Q: What does DFT-PBEsol give for V2Pd (space group P4/nmm)?
A: The density of states within about 0.4 eV of the Fermi energy is 0.938 states/eV per atom, the G_Hill is 56.67 GPa, the Young's modulus E in the Hill approximation is 155.4 GPa, the single-crystal elastic constant C11 is 279.6 GPa, the single-crystal elastic constant C12 is 158.7 GPa and the single-crystal elastic constant C13 is 168.9 GPa.

Q: What does r2SCAN+rVV10 give for tetragonal FeCa2O3Br (space group No. 129) (remark: not the ground state)?
A: The density of states within about 0.4 eV of the Fermi energy is 0.140 states/eV per atom and the largest local magnetic moment (spin contribution) is 3.753 μ_B.

Task: estimate the DFT-PBEsol result for trigonal AlCo2Si2 (space group No. 164).
Answer: density of states within about 0.4 eV of the Fermi energy 0.332 states/eV per atom

Q: What does r2SCAN+SOC give for monoclinic CuAuSr2 (space group No. 11)?
A: The density of states within about 0.4 eV of the Fermi energy is 0.520 states/eV per atom.

Task: estimate the DFT-HSE06 result for a neutral Nb vacancy in Ba4ScNb3O12 (space group Im-3m) (40-atom cell).
Answer: density of states within about 0.4 eV of the Fermi energy 0.101 states/eV per atom

Q: What does DFT-r2SCAN give for Heusler GaMnCo2 (space group No. 225)?
A: The density of states within about 0.4 eV of the Fermi energy is 0.803 states/eV per atom, the spin polarization P close to the Fermi level is 7.49 % and the largest local magnetic moment (spin contribution) is 3.041 μ_B.
Measurements on GaMnCo2 (Fm-3m) find an ordered moment of 3 μB (L21, for Mn).

Task: estimate the TM result for TiTa5C3 (space group R3).
Answer: density of states within about 0.4 eV of the Fermi energy 0.486 states/eV per atom

Q: What does DFT-r2SCAN give for Si substituting for Ti in delta′-Ti2N (space group I41/amd) (5% Si)?
A: The density of states within about 0.4 eV of the Fermi energy is 0.470 states/eV per atom.

Q: What does DFT-HSE06 give for SrMgNiGa (space group R3m)?
A: The density of states within about 0.4 eV of the Fermi energy is 0.479 states/eV per atom.

Q: What does DFT-r2SCAN give for Co_Fe (site 4 of 6) in tetragonal Ni4Pt3Fe6Mn (space group No. 99) (x_Co = 16.7%)?
A: The density of states within about 0.4 eV of the Fermi energy is 0.702 states/eV per atom, the spin polarization P close to the Fermi level is -57.41 %, the net magnetic moment of the simulation cell (spin only) is 25.11 μ_B and the largest local magnetic moment (spin contribution) is 3.704 μ_B.

Q: What does DFT-r2SCAN give for Ti_Sc (next to 4 Pt and 4 Rh) in tetragonal PtRh2Sc3 (space group No. 123) (x_Ti = 8.33%)?
A: The density of states within about 0.4 eV of the Fermi energy is 0.544 states/eV per atom.

Q: What does vdW-DF2 give for tetragonal ZnAuPtPd (space group No. 139)?
A: The density of states within about 0.4 eV of the Fermi energy is 0.325 states/eV per atom.

Q: What does MS-B86bl give for W_Ta (site 2 of 4) in monoclinic NbTa2CN2 (space group No. 8) (substitution level 1/12)?
A: The density of states within about 0.4 eV of the Fermi energy is 0.376 states/eV per atom.

Q: What does DFT-r2SCAN give for orthorhombic PdNiCo6 (space group No. 25)?
A: The density of states within about 0.4 eV of the Fermi energy is 0.773 states/eV per atom, the spin polarization P close to the Fermi level is -68.49 % and the largest local magnetic moment (spin contribution) is 1.890 μ_B.

Q: What does DFT-HSE06 give for Hf_Ta (site 2 of 4) in trigonal TiWTa4C6 (space group No. 156) (substitution level 1/16)?
A: The density of states within about 0.4 eV of the Fermi energy is 0.248 states/eV per atom.

Task: estimate the r2SCAN+rVV10 result for tetragonal Ga2NiCo2IrMn2 (space group No. 115).
Answer: density of states within about 0.4 eV of the Fermi energy 0.409 states/eV per atom, spin polarization P close to the Fermi level 35.50 % and largest local magnetic moment (spin contribution) 3.396 μ_B

Q: What does DFT-r2SCAN give for hexagonal Cu2Ti (space group No. 194)?
A: The density of states within about 0.4 eV of the Fermi energy is 0.746 states/eV per atom, the spin polarization P close to the Fermi level is 18.35 % and the largest local magnetic moment (spin contribution) is 1.279 μ_B.

Task: estimate the r2SCAN+SOC result for Mg_Sn in tetragonal SnPd5Ge (space group No. 123) (substitution level 1/4).
Answer: density of states within about 0.4 eV of the Fermi energy 0.231 states/eV per atom

Q: What does DFT-r2SCAN give for a neutral Ru vacancy in CaRuGa2 (space group R-3m) (32-atom cell)?
A: The density of states within about 0.4 eV of the Fermi energy is 0.456 states/eV per atom.

Task: estimate the r2SCAN-L result for In_Hf (next to 3 Se and 3 Te) in trigonal SnHf2Se4Te2 (space group No. 156) (substitution level 1/8).
Answer: density of states within about 0.4 eV of the Fermi energy 0.196 states/eV per atom

Task: estimate the optB86b-vdW result for hexagonal GaCdPd6 (space group No. 187).
Answer: density of states within about 0.4 eV of the Fermi energy 0.911 states/eV per atom

Task: estimate the DFT-HSE06 result for neutral Mg_In (3-fold site) in monoclinic In4La3Mg2 (space group No. 12) (36-site supercell).
Answer: density of states within about 0.4 eV of the Fermi energy 0.504 states/eV per atom

Q: What does DFT-HSE06 give for Ir_Co in tetragonal CoTi4 (space group No. 87) (substitution level 1/5)?
A: The density of states within about 0.4 eV of the Fermi energy is 0.824 states/eV per atom.

Q: What does rev-vdW-DF2 give for Ta3Mo8 (space group C2/m)?
A: The density of states within about 0.4 eV of the Fermi energy is 0.505 states/eV per atom.

Task: estimate the DFT-PBEsol result for neutral Bi_Ni in trigonal Bi2NiAu (space group No. 164) (36-site supercell).
Answer: density of states within about 0.4 eV of the Fermi energy 0.455 states/eV per atom

Task: estimate the DFT-HSE06 result for tetragonal Pt2WTiSi4 (space group No. 123).
Answer: density of states within about 0.4 eV of the Fermi energy 0.366 states/eV per atom

Q: What does HISS give for LaGa6Al (space group P4/mmm)?
A: The density of states within about 0.4 eV of the Fermi energy is 0.267 states/eV per atom.

Q: What does DFT-PBEsol give for neutral Al_Au (13-fold site) in rhombohedral AlAu4Mg2Sr (space group No. 166) (32-site supercell)?
A: The density of states within about 0.4 eV of the Fermi energy is 0.355 states/eV per atom.

Q: What does DFT-PBEsol give for neutral Vac_Si in tetragonal Pd2CaSiP (space group No. 107) (25-site supercell)?
A: The density of states within about 0.4 eV of the Fermi energy is 0.449 states/eV per atom.

Q: What does DFT-r2SCAN give for Tl_Al in monoclinic AlAg2Pd3 (space group No. 12) (substitution level 1/6)?
A: The density of states within about 0.4 eV of the Fermi energy is 0.255 states/eV per atom.

Task: estimate the DFT (LDA) result for tetragonal SnIn2Au2Sb (space group No. 115).
Answer: density of states within about 0.4 eV of the Fermi energy 0.408 states/eV per atom

Task: estimate the revTPSS result for orthorhombic Sn7NbIr4 (space group No. 71) (near configuration).
Answer: density of states within about 0.4 eV of the Fermi energy 0.374 states/eV per atom